Formula  Case  Method  Remark  CQ(⁶³Cu) [MHz]
monoclinic HfO₂  interstitial Cu paired with a substitutional Sn impurity at the Hf site, charge +2, spin 1/2, about C1 symmetry, nucleus: Cu with 4 O at 1.90 to 1.93 Å, 1 Sn at 2.53 Å and 1 Hf at 2.56 Å, part of the defect and with the most spin  r2SCAN on HSE06 geometries  not checked against measurements  9.81